First-principles data

ordered Sn<sub>0.1</sub>Si<sub>0.4</sub>Ge<sub>0.5</sub> (space group I-4m2), +0.5% uniaxial strain along [110] by DFT-PBEsol -> volume 22.6 Å³ per atom